DFT results

Compound	Space group	Method	Orientationally averaged effective hole mass (harmonic average) [m_0]
Zn8SeTe7	P3m1	AM05	0.224